α-quartz SiO2 in P3221, F on O's site next to Sn on Si's site, in its lowest form at each charge | DFT (r2SCAN) (remark: not checked against measurements) | relaxation volume in charge state 0: 29.7 Å^3
the aqueous conversion of [Mn(SO4)(H2O)5]⁺ (octahedral, quintet, ligand bound by 1 sulfuryl O) to [Mn(SO4)(H2O)4]⁺ (octahedral, quintet, ligand bound by 2 sulfuryl O), balanced by liquid water; ligand, in any protonation state: sulfate | LC-ωPBE-D3(BJ)/SMD//B3LYP-D4 with no outer waters (remark: not checked against measurements) | standard Gibbs free energy change at 25 °C: -6.5 kJ mol⁻¹
gaseous GaMe(OiPr), name: isopropoxo(methyl)gallium | G0W0@ωB97X-D3(BJ)//ωB97X-D3(BJ) (remark: not checked against measurements) | binding energy of occupied level 13, counted from the highest, with levels of like energy grouped: 15.5 eV | binding energy of occupied level 14, counted from the highest, with levels of like energy grouped: 15.9 eV | binding energy of occupied level 15, counted from the highest, with levels of like energy grouped: 19.1 eV | binding energy of occupied level 16, counted from the highest, with levels of like energy grouped: 22.0 eV | binding energy of occupied level 17, counted from the highest, with levels of like energy grouped: 22.4 eV | binding energy of occupied level 18, counted from the highest, with levels of like energy grouped: 24.2 eV
Al(C2H5)(acac) adsorbed on Al/Cu-terminated η2-CuAl(001) (axes b < c < a), acac: acetylacetonate | rev-vdW-DF2 | longest Al–O bond in the adsorbed species: 1.88 Å | longest C–O bond in the adsorbed species: 1.50 Å
Si0.75Ge0.25(110)/SiO2 heterostructure with the Si0.75Ge0.25 epitaxially strained to Si, O atom (bonded to 2 Si at 1.62 to 1.65 Å with an angle of 146°; 3.3 Å from the defect's centre; 0.7 Å into the amorphous SiO2 from the interface) at a Si dangling bond (backed by two Si and one Ge) with added F (charge 0; 0.3 Å into the Si0.75Ge0.25 from the interface) in a stack | HSE06 ΔSCF (remark: atoms' shifts narrowly missed their lab check; one small model of the interface) | O 1s BE shift (reference: mean peak position inside the amorphous SiO2, defect absent): -1.01 eV
free-standing ZrO2 slab (parent phase: polar orthorhombic Pca21, orientation: (100), cation layers: 6), polar axis c, 1×2 cell, bare, doped with 1 N for O and 1 F for O per 51 Å² cell, dopants in the outermost cation layer | r2SCAN+rVV10 (remark: not checked against measurements; the k-mesh can miss a band edge) | ionization energy (IE) on the side nearer the dopant atoms: 7.04 eV | IE (face away from the dopants): 7.44 eV | E_vac − E_CBM at the surface near the dopants: 3.32 eV | surface electron affinity on the side of the slab furthest from the dopant atoms: 3.73 eV | calculated VBM–CBM gap (counting any surface states): 3.7 eV
β-Si3N4(0001) with 6.0 NH2 and 6.0 NH per nm², etch step (*N)2SiF2 + HF(g) → (*N)SiF3 + *NH (HF breaking the Si-N back bond; once the site has reacted with 1 HF; the site also has a dative bond to *NH2), 1.50 nm² cell | rev-vdW-DF2//r2SCAN+rVV10 (remark: r2SCAN+rVV10 missed its lab check on barriers; a higher saddle may lie on the way) | activation barrier relative to the adsorbed state: 1.18 eV | transition-state energy vs. reactants at infinite separation: 0.33 eV | reverse activation energy: 1.19 eV
zircon (ZrSiO4), substitutional Li on the Zr site | G0W0@r2SCAN + r2SCAN relaxation energies (remark: the host's gap may be too narrow; the carriers probably lie mostly on the host's atoms; not converged with the cell's size; not checked against measurements) | (0/-) CTL above the VBM: 0.29 eV
Nb on Ti's site in amorphous TiB2, mean over sites | DFT (r2SCAN) (remark: not checked against measurements; a learned potential made the glass) | E_sub with μ_Nb and μ_Ti set to the bulk elements: 0.56 eV
CuAu-I GaAlAs2, substitutional Ni on the Ga site, ordered phase of the alloy | hybrid DFT (HSE06) (remark: this method missed its lab check) | most positive stable charge state: 0.00 e
clean Ir(111), intact adsorbed InCl3, adsorption density 0.98 nm⁻² | r2SCAN on r2SCAN+rVV10 geometries (remark: at best metastable, as a reacted form is lower) | Φ (with adsorbate): 6.07 eV
reaction AlCpI2* → AlI2* + (Cp)* on Al-terminated D023-ZrAl3(110) | r2SCAN+rVV10//rev-vdW-DF2 (remark: the same calculation in rev-vdW-DF2 missed its lab check) | intrinsic activation energy of the surface step, from the adsorbed reactant: 0.43 eV | apparent activation energy relative to the gas-phase reactant: -2.00 eV